Simulation summary

| formula | space group | case | method | remark | result | expt. |
|---|---|---|---|---|---|---|
| ZrTeS₄ | P2/m, #10 | - | MACE-MPA-0+D3(BJ) (machine-learned potential) | - | shear modulus (VRH average) 16.10 GPa; E_VRH 41.48 GPa; Poisson's ratio (Hill) 0.288 | - |
| GdNi₄Ge | Cmmm, #65 | - | MACE-MPA-0 (machine-learned potential) | - | volume 14 Å³/atom | - |
| SrCaSn₆(101̄1) surface | R3̄m, #166 | t_film = 11.5 Å | WC | doubtful: it includes the strain energy of another functional's geometry | E_surf 0.5 J/m² | - |
| Cu₃Pd₃In₂SnSb | Pm, #6 | - | DFT (r2SCAN) | - | DOS near EF (about ±0.4 eV) 0.289 states/eV per atom; ΔE_mix vs. Pmm2 Cu₆In₂SnSb and Pmm2 Pd₆In₂SnSb -54.73 meV per atom | - |
| SrPdAuSi₂(100) surface | I4̄m2, #119 | t_film = 6.5 Å | PET-MAD-S 1.6 (machine-learned potential) | - | E_surf 1.0 J/m² | - |
| Ti₃In | Pm3̄m, #221 | - | DFT (r2SCAN) | - | a 4.154 Å | - |
| RbCN₅O₂ | P1, #1 | Na incorporated on the Rb sublattice (Na_Rb), sublattice concentration 1/4 | DFT-PBEsol | doubtful: it relaxed to a cell whose proportions differ from the given one's by over 8% | theoretical largest energy gap near the Fermi level 2.644 eV; theoretical highest occupied to lowest unoccupied eigenvalue gap 2.644 eV | - |
| Ti₄Zn | Fmmm, #69 | - | DFT-PBEsol | - | volume 16 Å³/atom | - |
| silver selenate(001) surface | Fddd, #70 | t_film = 9.4 Å | HISS | - | theoretical energy band gap 3.5 eV | - |
| Ba₂InGa₇ | P4̄m2, #115 | neutral Ga vacancy defect (Vac_Ga) (site 4 of 5), relative to the pure elements, supercell of 30 atoms | DFT (r2SCAN) | doubtful | energy of formation 1.5 eV | - |
| 21R-silicon carbide | R3m, #160 | - | hybrid DFT (HSE06) | - | theoretical largest energy gap near the Fermi level 2.736 eV; theoretical highest occupied to lowest unoccupied eigenvalue gap 2.736 eV | band gap = 2.86 eV (21R, exciton energy gap, at 4.2 or 6 K) |
| Y₂PtAg(110) surface | P4/mmm, #123 | t_film = 5.0 Å | DFT (r2SCAN) | - | mean NN distance 2.830 Å; geometric slab thickness excluding atomic radii 2.555 Å; separation of the closest pair of atoms 2.789 Å | - |
| PtIn₅(100) surface | I4/mcm, #140 | t_film = 10.5 Å | DFT (r2SCAN) | - | DOS near EF (about ±0.2 eV) 0.482 states/eV per atom | - |
| Ta2Nb5V5 | P2/m | - | PET-OMAD-S (machine-learned potential) | - | ΔHf 0.1 eV atom⁻¹ | - |
| MnFeZrSi₂ | I4̄m2, #119 | Ti incorporated on the Zr sublattice (Ti_Zr), sublattice concentration 1/5 | hybrid DFT (HSE06) | - | DOS near EF (about ±0.4 eV) 0.294 states/eV per atom; near-EF spin polarization -9.54 %; total spin moment per cell 28.15 Bohr magnetons; largest local magnetic moment (spin contribution) 3.453 Bohr magnetons | - |
| InAl₂N₃ | Cc, #9 | neutral N vacancy defect (Vac_N) (site 2 of 3), relative to the pure elements, supercell of 36 atoms | DFT (r2SCAN) | - | energy of formation 4.6 eV | - |